| compound | case | method | vanadium–sulfur distance (centre to ligand) [Å] | θ(S–V–S) [deg] |
|---|---|---|---|---|
| gaseous V(SH)2⁻ | quintet, anion of: bis(sulfanyl)vanadium | ωB97X-D3(BJ) | 2.397 | 180 |
| gaseous VS2⁻ | triplet, anion of: vanadium disulfide | ωB97X-D3(BJ) | 2.099 | 137 |